Simulation summary

## orthorhombic TcAl₆ (Cmcm)
DFT (LDA) results
volume: 16 Å³ per atom

## Bi6WO12 (R-3)
G0W0@r²SCAN results
calculated band gap by G0W0: 3.45 eV

## Sr2MgWO6 (Fm-3m)
DFT-r2SCAN results
formation energy: -3.0 eV per atom

## triclinic Ba₇PdW₈O₃₂ (P1)
B3LYP results
net magnetic moment: 0.0 μB per atom